Calculated properties

- Co5IrPd6 (Cm, No. 8), closely spaced dopants: DFT (r2SCAN) average DOS within approximately ±0.4 eV of the Fermi level 0.849 states/eV per atom, degree of spin polarisation around EF -54.24 %, maximum spin magnetic moment on a single atom 2.205 μB, pair interaction energy E_int (negative values indicate attraction) 0.051 eV
- Ba8RhAu4 (R-3m, No. 166), indium on the gold site (site 1 of 2), sublattice concentration 1/8: r2SCAN+SOC average DOS within approximately ±0.4 eV of the Fermi level 0.794 states/eV per atom
- Sr2Zn3Ga5 (P-4m2, No. 115), neutral hydrogen interstitial, cell size N_atoms = 30: hybrid DFT (HSE06) (remark: doubtful) average DOS within approximately ±0.4 eV of the Fermi level 0.251 states/eV per atom
- Sc3FeSi3 (C2/m, No. 12), tantalum on the scandium site (10-fold site), sublattice concentration 1/18: HISS average DOS within approximately ±0.4 eV of the Fermi level 0.352 states/eV per atom
- LaRu2GeSi (I4mm, No. 107): r2SCAN+SOC average DOS within approximately ±0.4 eV of the Fermi level 0.446 states/eV per atom
- Sr2Au4Ge3As (P-4m2, No. 115): hybrid DFT (HSE06) average DOS within approximately ±0.4 eV of the Fermi level 0.329 states/eV per atom
- Lu2Au2In (P4/mbm, No. 127), copper on the gold site, sublattice concentration 1/12: DFT (r2SCAN) average DOS within approximately ±0.4 eV of the Fermi level 0.514 states/eV per atom
- WC-type MoC: rVV10 average DOS within approximately ±0.4 eV of the Fermi level 0.232 states/eV per atom